DFT results

Q: What does DFT-r2SCAN give for Al_Zr substitutional defect in amorphous Zr61Ni39 (mean over sites) (remark: this method missed its lab check; a learned potential made the glass; only 1 site gave a value; sites were chosen for an easy hop of the host's atom)?
A: The relative activation energy for vacancy hopping vs Zr (barrier difference less binding) is 0.61 eV.

Task: estimate the transition-state theory on optB88-vdW//r2SCAN+rVV10 result for the reaction Hf(NMe2)4 → C8H23HfN4* + H* (by C-H scission; Hf(NMe2)4 = tetrakis(dimethylamido)hafnium) at a full inhibitor layer of HCOOH (bound by HCOOH → CHO2* + ½ H2; 6.7 per nm²), less one molecule per cell, on clean copper (111) surface (1.48 nm² cell, gas at 10 Pa) (remark: not checked against measurements; an unconfirmed saddle; the inhibitors move aside, over an unknown barrier; with estimated vibrations).
Answer: Arrhenius activation energy for reaction from the adsorbed state (250 °C) 0.39 eV, log10 of the first-order rate constant for reaction of the adsorbed species, in s⁻¹, at 250 °C 9.4, log10 of the rate constant of the reverse reaction in s⁻¹ at 250 °C 7.4 and log10 of the reactive sticking coefficient at 250 °C 0.0